First-principles data

According to LDA, Zr3S5Te [P31m, No. 157] has a directionally averaged hole effective mass (harmonic mean) of 0.354 m0.